Calculated properties

crystal; symmetry; case; method; remark; result
TaNbMo2; Pmmm; -1% biaxial strain in the (010) plane; MACE-MPA-0 (machine-learned potential); -; "ΔE vs. the undeformed cell 3.468 meV per atom; average of the two in-plane principal stresses (tension taken as positive) -3.379 GPa"
monoclinic ordered SrNiSn₀.₅Si₁.₅; Cm; under uniaxial strain of -1.5% in the [100] direction; MACE-MPA-0 (machine-learned potential); -; "ΔE vs. the undeformed cell 1.466 meV per atom; uniaxial stress σ (positive in tension) -1.564 GPa"
AgSe; I4/m; -1.2% uniaxial strain along [001]; PET-OMAD-S (machine-learned potential); -; "ΔE vs. the undeformed cell 1.448 meV per atom; uniaxial stress σ (positive in tension) -1.646 GPa"
triclinic C₁₀H₁₈Br₂N₄S₂Sn; P1̄; under uniaxial strain of +1.2% in the [010] direction; PET-MAD-S 1.6+D3(BJ) (machine-learned potential); doubtful: the cells may differ in a second way, such as a distortion that only some of them made, so their differences needn't come from the stated change; ΔE vs. the undeformed cell -0.267 meV per atom
cubic Ba₂O₆SeZn; Fm3̄m; uniaxial [001] strain of +2.4%, laterally clamped; PBEsol; -; "ΔE vs. the undeformed cell 2.831 meV per atom; uniaxial stress σ (positive in tension) 3.288 GPa"
monoclinic BiHg₂InSr; C2/m; (010) biaxial strain, ε = +1%; PBEsol; -; "ΔE vs. the undeformed cell 0.840 meV per atom; average of the two in-plane principal stresses (tension taken as positive) 0.391 GPa"
hcp Mg; -; (0001) biaxial strain, ε = +3%; PBEsol; doubtful: the k-mesh, or the interpolation on it, may be too coarse; "ΔE vs. the undeformed cell 8.099 meV per atom; average of the two in-plane principal stresses (tension taken as positive) 2.264 GPa"
trigonal Cd₃SSnTe₃; P3m1; +1.6% biaxial strain in (112̄0), no Poisson relaxation; MS0; -; "ΔE vs. the undeformed cell 2.983 meV per atom; average of the two in-plane principal stresses (tension taken as positive) 1.022 GPa"